Simulation summary

| formula | system | method | remark | result |
|---|---|---|---|---|
| In vacancy in the interface region of Al₂O₃ on In-terminated InP(001) | 0.2 Å from interface 1 toward the InP bulk, top cation-terminated (001) InP/Al₂O₃ boundary, bonds to 3 O + 2 P | hybrid DFT (HSE06) | one site in one model | integrated spin density in charge state -1 0.00 μ_B; minimum O-P distance across the vacancy (q = -1) 1.68 Å |
| an N dangling bond (backed by two Si) with Se in place of the N near the interface of Si3N4 on the polar faces of Al0.25Ga0.75N | 3.3 Å into the amorphous Si3N4 from interface 1, the metal face, (0001), of Al0.25Ga0.75N against Si3N4 | hybrid DFT (HSE06) | one site in one model | integrated spin density in charge state -2 0.00 μ_B; closest-neighbor bond length of the Se atom, to Si, charge state -2 2.344 Å; IAO-based partial atomic charge on Se at total charge -2 -0.75 e |